Crystal	Case	Functional	Remark	Result
amorphous SiO2 with 4.1 OH per nm²	reaction OH* + MeSO3H → O3SMe* + H2O (surface group's replacement), 1.45 nm² cell	RPBE//r2SCAN+rVV10	not checked against measurements; one patch of a glass that a learned potential made	forward reaction barrier from the adsorbed state 1.23 eV; ΔE‡ measured from the infinitely separated reactants 0.97 eV; barrier for the back reaction of the adsorbed products 1.18 eV
otherwise H-covered Si(110)	reaction Si2H6(g) → Si2H5* + H* (dissociative adsorption) at two top atoms that surface each other across a trough (bare Si and bare Si), 1.25 nm² cell	rev-vdW-DF2//r2SCAN+rVV10	r2SCAN+rVV10 missed its lab check on barriers; a barrierless path may exist	forward reaction barrier from the adsorbed state 0.04 eV; ΔE‡ measured from the infinitely separated reactants -0.23 eV; activation energy for the back reaction 2.22 eV; max(E<sub>j</sub> − E<sub>i</sub>) over all states i and later states j of the reaction path 0.04 eV